First-principles data

1. Al6PdPt9 (Pm, no. 6), two widely spaced dopants: r²SCAN shortest Pd–Pd distance 3.982 Å